compound; symmetry; case; method; remark; result
clean rutile GeO2(110) slab; -; ordered monolayer of the carboxylic acid C9H18O2 (R-COOH → RCOO* + H*, R = octyl, H* on a surface anion), 2.8 molecules/nm², 1 per cell; r2SCAN+rVV10 on rev-vdW-DF2 geometries; "this kind of calculation missed its lab check; sensitive to the slab's thickness; such changes were mostly too negative"; change in work function after coating, taken as the vacuum-level step with band bending neglected -2.69 eV
Ag at the (221)[1-10] Σ9 STGB of fcc Rh; -; dopant on Rh site, 4.62 dopant atoms/nm²; r2SCAN; -; "closest Ag-Ag approach 2.69 angstrom; min. Ag-Rh interatomic distance, d_min 2.75 angstrom; q_Bader(Ag solute) 0.07 e; expansion normal to the boundary relative to the clean boundary 0.14 angstrom"
gallium zinc oxide (amorphous, 2 Ga per 1 Zn); -; "O atom (bonded to 2 Ga and 2 Zn; 2.86 Å from the defect) at interstitial H (charge -1; as H on metal; nearest metals Ga at 1.5 Å, Zn at 2.4 Å, Ga at 2.5 Å, Ga at 2.9 Å and Ga at 3.3 Å)"; HSE06 on r2SCAN geometries; "such values missed their lab check; a learned potential made the glass; usually not the lowest form at this charge"; nuclear quadrupole coupling constant C_Q of ¹⁷O 2.29 MHz
initially clean buckled-dimer Si(100)-p(2×2) with 10.2 Cl atoms added per nm²; -; one impact of a neutral 35 eV Ar atom, polar angle 0°, aim offset 0.1 Å from the middle of the largest open gap between the top atoms, incoming line 0.29 Å from Cl (1.1 Å below top) and 0.60 Å from Si (3.0 Å below top), 0 K substrate, at the moment the projectile feels the largest force; r2SCAN; "not checked against measurements; one trajectory, not a mean"; E_pot relative to the resting slab plus the isolated projectile 18.14 eV
4H-SiC; #186; complex formed by substitutional Be on the Si site and substitutional vanadium on the Si site, 4H polytype, charge -1, on the Si site with 4 C at 1.88 to 1.89 Å and the Si site with 4 C at 1.89 to 1.90 Å, atom: V with 4 C at 1.83 to 1.99 Å, part of the defect; r2SCAN; -; ground-state Bader charge of V 1.62 e
ring ligand detachment from adsorbed Ti(cyclo[CCHCHCHCH]) to form Ti* and cyclo[CCHCHCHCH]* on the mixed N–Ti termination of TiN(100); -; -; harmonic transition-state theory on r2SCAN+rVV10//rev-vdW-DF2; the same calculation in rev-vdW-DF2 missed its lab check on barriers; "log₁₀ of the forward rate constant kf (s⁻¹) at 200 °C -20.0; log₁₀ of the forward rate constant kf (s⁻¹) at 300 °C -14.1; log₁₀ of the forward rate constant kf (s⁻¹) at 400 °C -9.9; log10(k_rev/s⁻¹) at 300 °C, per site at unit coverages 9.8"
Co; #225; S diffusing interstitially, FM, p(H2S) = p(H2) = 1 bar, dilute limit assumed, compound formation neglected; PBEsol + harmonic transition-state theory on rescaled RPBE geometries and vibrations; not checked against measurements; "log10 permeability in atoms/(m·s) at 100 °C -20.5; log10 permeability in atoms/(m·s) at 400 °C -2.3; log10 permeability in atoms/(m·s) at 800 °C 6.3"
bare Ir(111) surface; -; "Cl atom (in Cl4Ta; bonded to Ta) of the adsorbed product of the step TaCl5 → TaCl4* + Cl*, coverage 0.98 × 10¹⁴ cm⁻²"; PBEsol ΔSCF on r2SCAN+rVV10 geometries; "not checked against measurements; the product may have lower forms"; ΔEB(Cl 2p3/2) + Φ(adsorbate-free surface), relative to the average over 5 Cl bonded to Ta in gaseous TaCl5 -1.82 eV
N on O's site near the interface of amorphous HfO2 on amorphous In3GaZn2O8; -; 0.5 Å into the amorphous In3GaZn2O8 from interface 1, at a site bonded to 1 Ga + 1 Hf + 1 Zn; HSE06; "one site in one model; a metastable level; the glass itself may hold the carrier; this method missed its lab check"; "+1/0 trap level above the valence band edge of amorphous In3GaZn2O8 1.28 eV; (+1/0) charge transition level below the CBM of amorphous In3GaZn2O8 0.99 eV; +1/0 trap level above the valence band edge of amorphous HfO2 1.67 eV; (+1/0) charge transition level below the CBM of amorphous HfO2 3.88 eV"
a free-standing (001) film of 6 cation layers cut from antipolar orthorhombic (Pbca) Hf0.5Zr0.5O2; -; indexed on a 10.0 × 5.2 × 5.1 Å cell, Hf and Zr in alternate planes, bare, doped with 1 La for Hf and 1 interstitial H per 53 Å² cell, dopants in the outermost cation layer; PBEsol on r2SCAN+rVV10 geometries; "the same calculation in r2SCAN+rVV10 missed its lab check; includes a lasting rearrangement of the host; includes a rearrangement of a face with the dopants in the middle"; energy change on moving La from the middle of the film to the given site (negative if favorable) -2.586 eV per La
monoclinic Ga2O3; -; Fe–Mg defect pair (Fe_{Ga}–Mg_{Ga}), charge 0, spin 2, on the Ga site with 6 O at a mean 2.00 Å and the Ga site with 6 O at a mean 2.00 Å, about C1 symmetry, nucleus: Ga with 6 O at 1.92 to 2.11 Å, 3.06 Å from the atom with the most spin; HSE06; the isotropic part lacks core polarization; "⁶⁹Ga principal hyperfine coupling constant (smallest in magnitude) 7.88 MHz; middle principal value of A(⁶⁹Ga) by magnitude 8.15 MHz; ⁶⁹Ga A-tensor eigenvalue of largest magnitude 10.7 MHz"
single Ga adatom on the uncovered anatase TiO2(101) surface; -; -; r2SCAN+rVV10; this method missed its lab check on metal adatoms; adatom adsorption energy E_ads (gas-phase atom as zero, negative if bound) -2.657 eV
lone tungsten adatom on a pseudomorphic Ir monolayer film on Cu(111); -; -; transition-state theory on PBEsol; "not checked against measurements; the adatom is metastable, as it's lower once it enters or rearranges the surface; the adatom is partly embedded, or the surface buckles under it; the added element's arrangement is assumed; the prefactor is assumed, and may be tenfold off"; "adatom-surface atom exchange rate per path at 25 °C 11 s⁻¹; adatom-surface atom exchange rate per path at 100 °C 3100 s⁻¹; adatom-surface atom exchange rate per path at 250 °C 2.2e+06 s⁻¹; adatom-surface atom exchange rate per path at 400 °C 8.6e+07 s⁻¹"
(001)-oriented SrTiO3/SrZrO3 perovskite superlattice; -; alternating 1 and 3 cation layers, stress-free, SG Pc (No. 7), pseudocubic a ≤ b; LDA; "the same calculation in r2SCAN+rVV10 missed its lab check; the cell is polar, so this may be a frozen ferroelectric's response; omits the quantum motion that keeps real SrTiO3 non-polar"; "a-axis soft-mode frequency 150 cm^-1; soft TO mode frequency for E ∥ b 150 cm^-1; c-axis soft-mode frequency 87 cm^-1; relative weight of the soft mode in the phonon part of the permittivity (E ∥ a) 0.06; proportion of the ionic dielectric response along b arising from the soft phonon 0.06; fraction of the c-axis ionic permittivity due to the soft mode 0.11"
α-GaN; -; Ca–vacancy defect pair (Ca_{Ga}–V_{Ga}), M_tot = 1 μ_B at q = -1, M_tot = 2 μ_B at q = -2, metastable state at q = -2; r2SCAN; "one charge is never the lowest (negative U); the pair isn't bound at some charges; one charge would lose its carrier to a band; this method missed its lab check"; "transition level ε(−/2−) measured from the VBM 2.46 eV; transition level ε(−/2−) measured down from the CBM -0.09 eV"
Si4O5N2/Si(001); -; "O atom (bonded to 2 Si at 1.62 to 1.63 Å with an angle of 122°; 5.1 Å from the defect's centre; 4.5 Å into the amorphous Si4O5N2 from the other interface) at an O vacancy with added 2 F (charge 0; 1.5 Å into the amorphous Si4O5N2 from the interface) in a stack"; r2SCAN ΔSCF on HSE06 geometries; "atoms' shifts narrowly missed their lab check; one small model of the interface"; ΔEB(O 1s) relative to the same atom in the defect-free system -0.20 eV
polar o-phase (Pca21) HfO2 (100) film with 6 layers of metal ions and vacuum on both sides; -; c-axis polarization, 1 NH3 added to each side of the slab, in-plane cell area 25 Å²; r2SCAN on r2SCAN+rVV10 geometries; "not checked against measurements; the bare film is only metastable"; energy of adsorption on the initially bare film, per NH3 (negative when energetically favoured) -1.200 eV
α-cristobalite SiO2(101) surface with a single-silanol density of 4.9 nm⁻²; -; "reaction O-VCl3* + H2O + H2O → O-VCl2(OH)* + HCl + H2O (co-reactant's ligand exchange; following O-H* + VCl4 → O-VCl3* + HCl; the grafted V is bonded to one O and one OH of the surface), 1.63 nm² surface cell"; rev-vdW-DF2//r2SCAN+rVV10; not checked against measurements; "co-adsorption energy of the two molecules in the initial state, with negative values meaning binding -1.46 eV; E(separated products) − E(separated reactants) 0.04 eV; energy of the adsorbed products relative to the separated reactants, before desorption -0.70 eV; energy cost of releasing both volatile products from the surface into the gas phase 0.74 eV"
In-Ga-Zn oxide (amorphous, 1:1:4 metal atomic ratio); -; "O atom (bonded to 1 In and 2 Zn; 3.03 Å from the defect) at interstitial H (charge -1; as a hydroxyl; nearest metals Zn at 2.5 Å, Zn at 2.5 Å, In at 2.7 Å, Zn at 2.7 Å and Zn at 2.8 Å)"; HSE06 on r2SCAN geometries; "such values missed their lab check; a learned potential made the glass; metals trap two of the electrons, and in HSE06 such forms are almost never as stable as charge +1; includes a lasting rearrangement of the glass"; nuclear quadrupole coupling constant C_Q of ¹⁷O 4.58 MHz
C on Ga's site with added H near the interface of Al2O3 on GaN(0001); -; 3.3 Å into the GaN from its (0001) gallium-face interface with Al2O3 (interface 1); TASK; "one site in one model; the passivant doesn't stay bonded at the defect; includes a wider rearrangement of the stack; involves a charge at which the stack's own anions bond to each other; the same calculation in HSE06 missed its lab check"; E(+4/+2) − EV, with EV of GaN 0.05 eV
indium gallium oxide (amorphous, 1 In per 2 Ga); -; O atom (bonded to 3 Ga at 1.84 to 1.90 Å), quenched sample no. 4, free of defects; r2SCAN with semicore states; "such values missed their lab check; a learned potential made the glass"; nuclear quadrupole coupling constant C_Q of ¹⁷O 5.13 MHz
TaC; #225; bound P–vacancy pair, with the vacancy on the C site,, phosphorus with 6 Ta in its first coordination shell; r2SCAN; -; "net Bader charge of phosphorus -1.41 e; P Bader volume 15.9 Å3"
Hf2Si2O5N2 (amorphous); -; reaction Hf-O + NH3 → Hf-NH2 + H-O of one molecule with one Hf-O bond, single site chosen for a low-energy product: bond length 1.96 Å, Hf under attack with 6 O neighbors, departing O with 2 Hf neighbors and a bond angle of 147°; PBE0-D3(BJ) on r2SCAN+rVV10 geometries; "a learned potential made the glass; the attacked bond doesn't fully break"; "computed Γ-point band gap of the cell at the transition state 4.92 eV; computed cell bandgap at the Γ point after the reaction 5.04 eV"
rhombohedral perovskite AlLaO3; -; substitutional Co on the Al site, M_tot = 0 μ_B at q = 0, M_tot = 1 μ_B at q = -1, metastable state at q = -1; HSE06 + one-dimensional multiphonon theory; "a lower electronic state was found; other routes probably dominate; such values missed their lab check badly, and real capture can be far faster"; "hole capture cross-section σp at 300 K via direct multiphonon emission, defect charge q = -1 before capture 5.7e-23 cm²; hole capture cross-section σp at 150 K via direct multiphonon emission, defect charge q = -1 before capture 1.5e-23 cm²; hole capture cross-section σp at 450 K via direct multiphonon emission, defect charge q = -1 before capture 4.1e-22 cm²; Cp (300 K, direct multiphonon capture, defect charge q = -1 before capture) 4.1e-16 cm³/s; thermal activation energy of σp near 300 K, hole capture by the defect in charge state -1 0.10 eV"